First-principles data

Compound & Case & Functional & Remark & Intrinsic activation energy of the surface step, from the adsorbed reactant [eV] \\
\hline
the reaction Al(CH3)3* → Al(CH3)2* + CH3* on Mo(110) precovered with 10.7 F per nm² & 1.12 nm² cell & rev-vdW-DF2 & this method missed its lab check on clean surfaces' barriers; the layer rearranges into a higher form than its reference, and a lower one may exist; the layer has a lower arrangement that the search missed; the saddle has no imaginary mode on a rigid slab & 0.21 \\